| formula | system | functional | remark | Zn 2p binding energy relative to the average for zinc in the defect-free film [eV] |
|---|---|---|---|---|
| amorphous gallium-zinc oxide (1:2 Ga:Zn) | Zn atom (neighbours O at 1.89, 1.92, 1.98 and 2.06 Å; nearest metal Zn at 3.00 Å; 2.43 Å from the defect) at interstitial H (charge +1; as a hydroxyl; nearest metals Ga at 2.3 Å, Zn at 2.4 Å, Ga at 2.4 Å, Ga at 2.6 Å and Zn at 2.7 Å) | r2SCAN ΔSCF | not checked against measurements; a learned potential made the glass; without the cell's charged background, about 0.2 eV higher per unit of positive charge | 0.12 |
| amorphous In-Ga-Zn oxide (In:Ga:Zn = 2:1:3) | Zn atom (neighbours O at 1.92, 1.93 and 2.04 Å; H at 1.69 Å; nearest metal In at 2.76 Å; 1.69 Å from the defect) at an O vacancy holding one H (charge +1; as H on metal; the missing O was bonded to 1 In, 1 Ga and 1 Zn; nearest metals Zn at 1.9 Å, In at 2.2 Å, In at 3.0 Å, Zn at 3.1 Å and Zn at 3.1 Å) | LAK ΔSCF on r2SCAN geometries | not checked against measurements; a learned potential made the glass; includes a lasting rearrangement of the glass; without the cell's charged background, about 0.2 eV higher per unit of positive charge | 0.07 |
| amorphous indium-zinc oxide (1:1 In:Zn) | Zn atom (with a share of the trapped electrons; neighbours O at 1.87, 1.94 and 2.05 Å; nearest metal In at 2.71 Å; 2.23 Å from the defect) at an O vacancy (charge 0; the missing O was bonded to 1 In and 3 Zn; nearest metals In at 1.5 Å, Zn at 1.9 Å, Zn at 2.2 Å, Zn at 2.9 Å and Zn at 3.3 Å) | r2SCAN ΔSCF | not checked against measurements; a learned potential made the glass | -0.03 |
| amorphous indium-zinc oxide (1:2 In:Zn) | Zn atom (with a share of the trapped electrons; neighbours O at 1.98, 2.03 and 2.19 Å; nearest metal Zn at 2.60 Å; 1.46 Å from the defect) at an O vacancy with one H 2.9 Å away (charge -1; as H on metal; the missing O was bonded to 4 Zn; the metals nearest to the vacant site are Zn at 1.5 Å, Zn at 1.6 Å, Zn at 1.8 Å, Zn at 2.3 Å and Zn at 3.2 Å) | HSE06 ΔSCF on r2SCAN geometries | not checked against measurements; a learned potential made the glass; it may ionize in a larger cell; metals trap two of the electrons, and in HSE06 such forms are almost never as stable as charge +1; without the cell's charged background, about 0.2 eV higher per unit of positive charge | -0.09 |